cubic perovskite RbMgF₃; DFT (PBEsol); lowest optical phonon at the zone centre (negative if imaginary) 143.4 cm⁻¹; mean electronic relative permittivity 2.247; long-wavelength refractive index (mean over directions) 1.499; birefringence (extraordinary less ordinary index) 0.000
monoclinic Li₂ScTaTe₄ [P2/m]; PET-OMAD-S (machine-learned potential); lowest optical phonon at the zone centre (negative if imaginary) 35.40 cm⁻¹
rhombohedral LaGaIn₂O₆ [R3]; DFT (PBE); lowest optical phonon at the zone centre (negative if imaginary) 113.1 cm⁻¹
orthorhombic Nb₅V₂C₃N₄ [Imm2]; PET-OMAD-S (machine-learned potential); lowest optical phonon at the zone centre (negative if imaginary) -168.5 cm⁻¹
NaLiCl2 [Amm2]; PET-OMAD-S (machine-learned potential); lowest optical phonon at the zone centre (negative if imaginary) 39.09 cm⁻¹
PbMgSSe [Pmm2]; PET-OMat-S (machine-learned potential); lowest optical phonon at the zone centre (negative if imaginary) 69.88 cm⁻¹
NiP [P63/mmc], on the lattice of NiAs; AM05; lowest optical phonon at the zone centre (negative if imaginary) -25.75 cm⁻¹
SnSi3 [P-4m2], +1.5% biaxial strain in the (001) plane; DFT-LDA; lowest optical phonon at the zone centre (negative if imaginary) 93.82 cm⁻¹
monoclinic Ta₂TiW₂C₅ [C2/m]; PET-OMAD-S (machine-learned potential); lowest optical phonon at the zone centre (negative if imaginary) 73.96 cm⁻¹
rhombohedral Li₂Ag₄PtNi [R3̄m]; PET-OMat-S (machine-learned potential); lowest optical phonon at the zone centre (negative if imaginary) 55.03 cm⁻¹
orthorhombic Ba₂BiTaO₆ [Pmm2]; r2SCAN meta-GGA; lowest optical phonon at the zone centre (negative if imaginary) -39.43 cm⁻¹
trigonal Zn₃Se₂Te [P3̄m1]; PET-OMat-S (machine-learned potential); lowest optical phonon at the zone centre (negative if imaginary) -50.60 cm⁻¹
tetragonal KLiH₂S₂ [P4̄m2]; PET-OMAD-S (machine-learned potential); lowest optical phonon at the zone centre (negative if imaginary) -244.8 cm⁻¹
orthorhombic CdBe₃S₂Te₂ [Cmm2]; SevenNet-0 (machine-learned potential); lowest optical phonon at the zone centre (negative if imaginary) 59.11 cm⁻¹
monoclinic BaSO₃ [P2₁/m]; DFT (PBEsol); lowest optical phonon at the zone centre (negative if imaginary) 77.16 cm⁻¹; mean electronic relative permittivity 3.231; long-wavelength refractive index (mean over directions) 1.798
TiN, under uniaxial strain of -1.2% in the [111] direction; DFT (PBE); lowest optical phonon at the zone centre (negative if imaginary) 511.3 cm⁻¹
orthorhombic MgZnO₂ [Pmn2₁], under uniaxial strain of -0.8% in the [001] direction; DFT (PBE); lowest optical phonon at the zone centre (negative if imaginary) 77.58 cm⁻¹
tetragonal PtCuAl₄ [P4/mmm]; MACE-MPA-0 (machine-learned potential); lowest optical phonon at the zone centre (negative if imaginary) 50.32 cm⁻¹
beta-SnSe [Cmcm], -1% biaxial strain parallel to (010); DFT-LDA; lowest optical phonon at the zone centre (negative if imaginary) 22.16 cm⁻¹
hexagonal Be [P6₃/mmc], +0.8% biaxial strain parallel to (0001); DFT (PBEsol); lowest optical phonon at the zone centre (negative if imaginary) 469.9 cm⁻¹
trigonal Pb₂SSe [P3m1]; PET-OMat-S (machine-learned potential); lowest optical phonon at the zone centre (negative if imaginary) 36.90 cm⁻¹
In3ScO6 [R3]; DFT (PBE); lowest optical phonon at the zone centre (negative if imaginary) 125.8 cm⁻¹; mean electronic relative permittivity 4.877; long-wavelength refractive index (mean over directions) 2.208; birefringence (extraordinary less ordinary index) -0.067
orthorhombic CoAgCu₂ [Cmmm]; MACE-MPA-0 (machine-learned potential); lowest optical phonon at the zone centre (negative if imaginary) 66.64 cm⁻¹
trigonal LaAgZnAs₂ [P3m1]; DFT (PBEsol); lowest optical phonon at the zone centre (negative if imaginary) 54.69 cm⁻¹